Calculations on a (150)-oriented surface of Zn5Y2Si in Cmcm with DFT-r2SCAN yield a work function of 4.0 eV. Calculations on the (111) surface of L12 YAl3 in Pm-3m with DFT-r2SCAN yield a work function of 4.1 eV. Calculations on a (116)-oriented surface of Al2Ga2La in I4/mmm with DFT-r2SCAN yield a work function of 3.9 eV. Calculations on a (201)-oriented surface of ScNd2Si2 in P4/mbm with DFT-r2SCAN yield a work function of 3.5 eV. With DFT-r2SCAN, we obtain for the (110) surface of Fe3Ge in Fm-3m a work function of 4.6 eV. Calculations on a (103)-oriented surface of Pd2PrSi2 in I4/mmm with DFT-r2SCAN yield a work function of 3.9 eV. Calculations on a (131)-oriented surface of CoYSi2 in Cmcm (ISPIN = 1) with DFT-r2SCAN yield a work function of 4.0 eV. With DFT-r2SCAN, we obtain for a (111)-oriented surface of CuZrSiP in P4/nmm a work function of 4.2 eV. Calculations on the (11-22) surface of C14 VBe2 in P63/mmc with DFT-r2SCAN yield a work function of 4.4 eV. With DFT-r2SCAN, we obtain for a (331)-oriented surface of triiron silicide (Fe3Si) in Fm-3m a work function of 4.3 eV. With DFT-r2SCAN, we obtain for a (116)-oriented surface of InPr2H2 in I4/mmm a work function of 2.9 eV. Calculations on a (001)-oriented surface of Fe5SiB2 in I4/mcm with DFT-r2SCAN yield a work function of 4.7 eV. Calculations on a (102)-oriented surface of FeWB in Pnma with DFT-r2SCAN yield a work function of 4.9 eV. With r2SCAN+rVV10, we obtain for a (110)-oriented surface of zincblende gallium bismuthide a work function of 4.2 eV. Calculations on a (150)-oriented surface of MnLaSi2 in Cmcm with DFT-r2SCAN yield a work function of 3.6 eV. Calculations on the (110) surface of BaBiO3 in Pm-3m with DFT-r2SCAN yield a work function of 4.6 eV. Calculations on a (010)-oriented surface of Sn2Mg5Ba in Immm with DFT-r2SCAN yield a work function of 3.0 eV. With r2SCAN+rVV10, we obtain for a (10-10)-oriented surface of Bi2GaLa in P6/mmm a work function of 3.7 eV. Calculations on a (201)-oriented surface of AlSc2Si2 in P4/mbm with DFT-r2SCAN yield a work function of 4.0 eV. Calculations on a (112)-oriented surface of AlCo6Si in P4/mmm with DFT-r2SCAN yield a work function of 4.9 eV. With DFT-r2SCAN, we obtain for a (11-20)-oriented surface of Al3Cu2 in P-3m1 a work function of 4.6 eV. Calculations on a (10-10)-oriented surface of FeScGe in P-62m with DFT-r2SCAN yield a work function of 3.1 eV. Calculations on a (102)-oriented surface of FeCu3S4 in I-42m with DFT-r2SCAN yield a work function of 6.0 eV. Calculations on the (31-2) surface of Y4HfN5 in C2/m with DFT-r2SCAN yield a work function of 1.8 eV. With r2SCAN+rVV10, we obtain for the (130) surface of Ni4GaGe in Pmc21 (no spin) a work function of 5.0 eV. Calculations on a (111)-oriented surface of Hg2Ca3 in P4/mbm with DFT-r2SCAN yield a work function of 3.1 eV. With DFT-r2SCAN, we obtain for the (011) surface of Y3Cu4Si4 in Immm a work function of 3.7 eV. Calculations on a (102)-oriented surface of MoNb2 in I4/mmm with DFT-r2SCAN yield a work function of 4.2 eV. With DFT-r2SCAN, we obtain for a (10-10)-oriented surface of Ti3GaN2 in P63/mmc a work function of 3.6 eV. As measured, V (Im-3m) has a work function of 4.12 eV (thermionic). With DFT-r2SCAN, we obtain for a (211)-oriented surface of body-centered cubic vanadium a work function of 3.9 eV. With DFT-r2SCAN, we obtain for the (103) surface of GdCuAs2 in P4/nmm a work function of 4.0 eV. Calculations on a (011)-oriented surface of Ga6Fe6Sc in Immm with DFT-r2SCAN yield a work function of 4.2 eV.